First-principles data

compound, case, method, remark, result
amorphous Si3N4 with 4.3 NH2 and 4.3 NH per nm², "etch step (*N)3SiF + HF(g) → (*N)2SiF2 + *NH (HF breaking the Si-N back bond), at the Si that starts bonded to F at 1.60, N at 1.73, N at 1.76 and N at 1.78 Å, whose 1.78 Å bond breaks, 1.16 nm² cell", HSE06-D3(BJ)//r2SCAN+rVV10, "one patch of a glass that a learned potential made; one site of one small amorphous model; the surface is metastable, as it has a lower form", "calculated pre-reaction bandgap of the thin slab with surface states 4.57 eV; vacuum-aligned HOMO level of the starting slab -5.57 eV; E_LUMO − E_vac of the slab before reaction -1.00 eV; calculated gap between the highest occupied and lowest unoccupied levels of the thin slab at the TS, including surface states 4.75 eV"
silicon (100) surface in the 2×1 reconstruction with one fluorine atom at each end of every dimer, "etch step (*Ge)(*Si)SiF2 + F2(g) → (*Ge)SiF3 + *SiF (F2 breaking the Si-Si back bond; once the site has reacted with 1 F2; Ge in place of one of the site's Si neighbours), lateral cell size: 1.18 nm²", HSE06-D3(BJ)//r2SCAN+rVV10, "its k-points omit Γ, so the gap may be too wide", "calculated pre-reaction bandgap of the thin slab with surface states 1.91 eV; vacuum-aligned HOMO level of the starting slab -7.09 eV; E_LUMO − E_vac of the slab before reaction -5.18 eV; calculated electronic gap of the thin product slab (surface states included, no gas-phase products present) 2.08 eV; highest occupied orbital energy ε_HOMO of the slab relative to E_vac (post-step, any volatile product removed) -7.21 eV; lowest unoccupied eigenvalue of the reacted slab, referenced to the vacuum level, with no gas-phase products present -5.13 eV"
α-quartz SiO2(0001) with a silanol number of 9.7 OH/nm² (all geminal), "etch step (*O)2SiF2 + MeOH(g) → (*O)SiF2(OCH3) + *OH (MeOH breaking the Si-O back bond), lateral cell size: 1.44 nm²", HSE06-D3(BJ)//r2SCAN+rVV10, -, "calculated pre-reaction bandgap of the thin slab with surface states 7.41 eV; vacuum-aligned HOMO level of the starting slab -9.10 eV; E_LUMO − E_vac of the slab before reaction -1.69 eV; calculated gap between the highest occupied and lowest unoccupied levels of the thin slab at the TS, including surface states 7.49 eV; calculated band gap of the thin slab with adsorbed products, including surface states 7.48 eV"
H-terminated Si0.5Ge0.5(100)-(2×1) with one H per dimer atom, "etch step (*Ge)2(*SiH)GeH + O(g) → (*Ge)2(*SiH)Ge• + OH(g) (O• taking H), lateral cell size: 1.22 nm²", HSE06-D3(BJ)//r2SCAN+rVV10, "its k-points omit Γ, so the gap may be too wide; one random arrangement of the alloy", calculated pre-reaction bandgap of the thin slab with surface states 2.07 eV; vacuum-aligned HOMO level of the starting slab -5.25 eV; E_LUMO − E_vac of the slab before reaction -3.18 eV
"clean (101) surface of TiO2 (anatase, I4_1/amd)", "etch step PF3(g) → F (on 1 Ti) + PF2 (on 1 O and 1 Ti) (PF3 breaking its P-F bond), lateral cell size: 1.16 nm²", r2SCAN+rVV10, -, "calculated pre-reaction bandgap of the thin slab with surface states 2.89 eV; calculated gap between the highest occupied and lowest unoccupied levels of the thin slab at the TS, including surface states 2.11 eV; calculated band gap of the thin slab with adsorbed products, including surface states 2.40 eV"
H-terminated Si(001)-(2×1), "neutral Bi atom on Si's site, computational cell spanning 2.36 nm^2", HSE06-D3(BJ)//r2SCAN+rVV10, "its k-points omit Γ, so the gap may be too wide", "calculated gap of the thin slab with its surface states (with Bi in the top atomic layer, without that site's H) 1.78 eV; highest occupied level of the slab (with Bi in the top atomic layer, without that site's H, relative to vacuum) -5.20 eV; lowest unoccupied level of the slab (with Bi in the top atomic layer, without that site's H, relative to vacuum) -3.42 eV"
H-covered AlN(0001)-2×2 with N adatoms, "neutral P atom on N's site, 1.00 nm² cell", HSE06-D3(BJ)//r2SCAN+rVV10, "its k-points omit Γ, so the gap may be too wide", "calculated gap of the thin slab with its surface states (with P in the fourth atomic layer) 4.30 eV; highest occupied level of the slab (with P in the fourth atomic layer, relative to vacuum) -6.09 eV; lowest unoccupied level of the slab (with P in the fourth atomic layer, relative to vacuum) -1.79 eV; calculated gap of the thin slab with its surface states (with P in the sixth atomic layer) 4.60 eV; highest occupied level of the slab (with P in the sixth atomic layer, relative to vacuum) -6.37 eV; lowest unoccupied level of the slab (with P in the sixth atomic layer, relative to vacuum) -1.77 eV"
GaN(10-10) with coadsorbed NH2 (one on each surface Ga) and H (one on each surface N), "etch step *Ga + *NH2 + HF(g) → *Ga-F + NH3(g) (HF turning NH2 into NH3), lateral cell size: 0.99 nm²", HSE06-D3(BJ)//r2SCAN+rVV10, -, "calculated pre-reaction bandgap of the thin slab with surface states 3.57 eV; vacuum-aligned HOMO level of the starting slab -5.74 eV; E_LUMO − E_vac of the slab before reaction -2.17 eV; calculated electronic gap of the thin product slab (surface states included, no gas-phase products present) 3.57 eV; highest occupied orbital energy ε_HOMO of the slab relative to E_vac (post-step, any volatile product removed) -6.05 eV; lowest unoccupied eigenvalue of the reacted slab, referenced to the vacuum level, with no gas-phase products present -2.48 eV"
H-terminated Ge(111) (one H per surface Ge atom), "etch step (*Ge)GeHCl2 + HF(g) → *GeH + GeHCl2F(g) (HF breaking the last Ge-Ge back bond), lateral cell size: 1.25 nm²", HSE06-D3(BJ)//r2SCAN+rVV10, "its k-points omit Γ, so the gap may be too wide", "calculated pre-reaction bandgap of the thin slab with surface states 1.82 eV; vacuum-aligned HOMO level of the starting slab -5.32 eV; E_LUMO − E_vac of the slab before reaction -3.50 eV; calculated gap between the highest occupied and lowest unoccupied levels of the thin slab at the TS, including surface states 1.82 eV; calculated electronic gap of the thin product slab (surface states included, no gas-phase products present) 1.82 eV; highest occupied orbital energy ε_HOMO of the slab relative to E_vac (post-step, any volatile product removed) -4.87 eV"
H-covered AlN(0001)-2×2 with N adatoms, "neutral Ga atom on Al's site, 1.00 nm² cell", HSE06-D3(BJ)//r2SCAN+rVV10, "its k-points omit Γ, so the gap may be too wide", "calculated gap of the thin slab with its surface states (with Ga in the third atomic layer) 5.00 eV; highest occupied level of the slab (with Ga in the third atomic layer, relative to vacuum) -6.88 eV; lowest unoccupied level of the slab (with Ga in the third atomic layer, relative to vacuum) -1.88 eV; calculated gap of the thin slab with its surface states (with Ga in the fifth atomic layer) 5.09 eV; highest occupied level of the slab (with Ga in the fifth atomic layer, relative to vacuum) -6.88 eV; lowest unoccupied level of the slab (with Ga in the fifth atomic layer, relative to vacuum) -1.79 eV"
"fluorinated monoclinic ZrO2(-111), with 18.0 F per nm²", "etch step *ZrF4 + *O + HF(g) + HF(g) → *ZrF4-F + *O-H + HF(g) (HF splitting its H-F bond over ZrF4 and O, with a second HF as the proton's relay), at a site with one Zr that starts bonded to O at 1.97, O at 1.99, O at 2.24, F at 2.02, F at 2.07, F at 2.16 and F at 2.36 Å, 1.33 nm² cell", HSE06-D3(BJ)//r2SCAN+rVV10, "the surface is metastable, as it has a lower form", "calculated pre-reaction bandgap of the thin slab with surface states 5.85 eV; vacuum-aligned HOMO level of the starting slab -10.49 eV; E_LUMO − E_vac of the slab before reaction -4.64 eV; calculated gap between the highest occupied and lowest unoccupied levels of the thin slab at the TS, including surface states 5.79 eV; calculated electronic gap of the thin product slab (surface states included, no gas-phase products present) 5.76 eV; highest occupied orbital energy ε_HOMO of the slab relative to E_vac (post-step, any volatile product removed) -10.62 eV"
"AlN(0001), with OH on three in four of the top Al atoms and H2O on the rest", "etch step *Al + *OH + HF(g) + H2O(g) → *Al-F + H2O(g) + H2O(g) (HF turning OH into H2O, with H2O as the proton's relay), 1.00 nm² cell", HSE06-D3(BJ)//r2SCAN+rVV10, "one edge is a state of the slab's back; the polar slab has an unscreened field; the surface is metastable, as it has a lower form", calculated pre-reaction bandgap of the thin slab with surface states 4.01 eV; vacuum-aligned HOMO level of the starting slab -7.56 eV; E_LUMO − E_vac of the slab before reaction -3.55 eV
H/Si(110), "neutral In atom on Si's site, computational cell spanning 1.25 nm^2", HSE06-D3(BJ)//r2SCAN+rVV10, "its electronic state is in doubt; its k-points omit Γ, so the gap may be too wide", "calculated gap of the thin slab with its surface states (with In in the top atomic layer) 0.26 eV; highest occupied level of the slab (with In in the top atomic layer, relative to vacuum) -5.39 eV; lowest unoccupied level of the slab (with In in the top atomic layer, relative to vacuum) -5.13 eV; calculated gap of the thin slab with its surface states (with In in the second atomic layer) 0.28 eV; highest occupied level of the slab (with In in the second atomic layer, relative to vacuum) -5.23 eV; lowest unoccupied level of the slab (with In in the second atomic layer, relative to vacuum) -4.95 eV"
otherwise H-covered 4H-SiC(000-1), "reaction H(g) + F* → HF(g) (abstraction by a radical) at a surface C atom, a neighbouring C bears H, 0.98 nm² cell", r2SCAN+rVV10, "its k-points omit Γ, so the gap may be too wide", "calculated pre-reaction bandgap of the thin slab with surface states included 3.18 eV; calculated gap between the highest occupied and lowest unoccupied levels of the thin slab at the transition state (surface states included) 2.21 eV; calculated final-state band gap Eg of the thin slab (with surface states, without any gas-phase product) 1.29 eV"
adsorbate-free InP(110), "reaction PH2C(CH3)3(g) → PHC(CH3)3* + H* (dissociative adsorption; PHC(CH3)3 goes to the In atom and H to the P atom) at two bonded surface atoms (bare In and bare P), computational cell spanning 1.47 nm^2", HSE06-D3(BJ)//r2SCAN+rVV10, "its k-points omit Γ, so the gap may be too wide", calculated pre-reaction bandgap of the thin slab with surface states included 2.37 eV; vacuum-referenced highest occupied level of the unreacted slab -5.83 eV; vacuum-referenced LUMO level of the slab prior to the reaction -3.46 eV; calculated gap between the highest occupied and lowest unoccupied levels of the thin slab at the transition state (surface states included) 2.40 eV; calculated thin-slab band gap including surface states with the products adsorbed 2.38 eV
"monolayer MoS2, with one top S in 16 missing", "etch step NF3(g) → F (on 2 Mo) + NF2 (near the surface, with no covalent bond to it) (NF3 breaking its N-F bond), lateral cell size: 1.40 nm²", HSE06-D3(BJ)//r2SCAN+rVV10, "its k-points omit Γ, so the gap may be too wide", "calculated pre-reaction bandgap of the thin slab with surface states 1.68 eV; vacuum-aligned HOMO level of the starting slab -6.28 eV; E_LUMO − E_vac of the slab before reaction -4.60 eV; calculated gap between the highest occupied and lowest unoccupied levels of the thin slab at the TS, including surface states 1.56 eV"
H/Si(110), "neutral Sn atom on Si's site, computational cell spanning 1.25 nm^2", r2SCAN+rVV10, "its k-points omit Γ, so the gap may be too wide", calculated gap of the thin slab with its surface states (with Sn in the third atomic layer) 1.48 eV; calculated gap of the thin slab with its surface states (with Sn in the fourth atomic layer) 1.48 eV
amorphous Al2O3 with 7.2 F per nm², "etch step *AlF2 + HF(g) → *AlF2-F + H (on 1 O) (HF splitting its H-F bond), at a site with one Al that starts bonded to F at 1.65, F at 1.72, O at 1.79 and O at 1.82 Å, 1.11 nm² cell", r2SCAN+rVV10, "one patch of a glass that a learned potential made; one site of one small amorphous model; the product has a lower form; the surface is metastable, as it has a lower form", "calculated band gap of the thin slab with adsorbed products, including surface states 4.53 eV"